First-principles data

Crystal; Case; Theory; Remark; log10 of the net rate per site in s⁻¹ at 150 °C, ignoring competing reactions; log10 of the net rate per site in s⁻¹ at 250 °C, ignoring competing reactions; log10 of the net rate per site in s⁻¹ at 350 °C, ignoring competing reactions
amorphous Si3N4 with 4.3×10¹⁴ cm⁻² NH2 and 4.3×10¹⁴ cm⁻² NH; "reaction [C2F3O2]* + Mo(CO)6 → [C2F3O2]Mo(CO)5* + CO at a full inhibitor layer of CF3COOH (bound by CF3COOH + NH2* → C2O2F3* + NH3; 3.4 per nm²), 1.16 nm² supercell, gas pressure 10 Pa"; transition-state theory on r²SCAN+rVV10; "not checked against measurements; its edge-sharing tetrahedra may be unusually reactive; one patch of a glass that a learned potential made; the slab has a lower form; with estimated vibrations"; -10.4; -8.4; -7.0
bare W(110); "reaction HfCl4 → HfCl3* + Cl* at a full inhibitor layer of C6H6 (bound by C6H6 → C6H5* + ½ H2; 2.7 per nm²), less one molecule per cell,, 1.48 nm² cell, gas at 10 Pa"; transition-state theory on r²SCAN+rVV10; "not checked against measurements; from a constrained structure, not a true saddle; the product can fall back, so it assumes a further step that takes 1 s; with estimated vibrations"; 1.0; 0.9; 0.8